CdGaAsTe (R3m) by PBEsol → formation energy from the elements -0.24 eV atom⁻¹
CdSbP (C2) by LDA (remark: doubtful: it includes the strain energy of another functional's geometry) → formation energy from the elements 0.04 eV atom⁻¹